Simulation summary

Compound	System	Functional	DOS within ~0.2 eV of E$_F$ [states/eV per atom]	Average v$_F$ [10⁵ m/s]	Elastic strain energy [meV per atom]	Average in-plane stress (tensile positive) [GPa]
B2 CuZr	-1.5% biaxial strain in the (111) plane	DFT (PBEsol)	1.330	3.114	4.623	-2.818